First-principles data

near-interface V_Si at Al2O3/4H-SiC(0001), 0.8 Å into the 4H-SiC from interface 1, the Si face, (0001), of 4H-SiC against Al2O3, at a site bonded to 3 C + 1 O, Fermi level at the VBM of 4H-SiC, against Si / DFT-r2SCAN (remark: one site in one model; includes a wider rearrangement of the stack; a broken-symmetry spin state; not checked against measurements) / defect formation energy in charge state -1 8.89 eV